Calculated properties

Calculations on hexagonal rubidium tantalum telluride RbTaTe₃ [P6₃/mmc] with DFT-r2SCAN yield a D_calc of 6.04 g/cm^3 and a density of states at the Fermi level of 0.342 per eV per atom.
Calculations on hexagonal Ti₂SF [P6̄m2] with DFT-PBE yield an incompressibility of 102 GPa.
With r2SCAN+rVV10, we obtain for cubic copper manganese selenide Cu₃MnSe₄ [P4̄3m] a D_calc of 5.58 g/cm^3, an E_coh per atom of 3.67 eV per atom and a density of states at the Fermi level of 0.511 per eV per atom.
With DFT-r2SCAN, we obtain for Y3Hg2Ga4 [P-62m] a formation energy per atom of -0.63 eV per atom.